Calculated properties

- CH3OH* → CH3O* + H* on EtCp-precovered Ru(0001) (1.3 EtCp/nm²), periodic surface cell of 1.59 square nanometres: harmonic transition-state theory on optB88-vdW//rev-vdW-DF2 (remark: the same calculation in rev-vdW-DF2 missed its lab check on clean surfaces' barriers) log10 of the forward rate constant in s⁻¹ (200 °C) 8.4, log10 of the forward rate constant in s⁻¹ (300 °C) 9.1, log10 of the forward rate constant in s⁻¹ (400 °C) 9.6, log10 of the backward rate constant in s⁻¹ (300 °C, per site at unit coverages) 3.7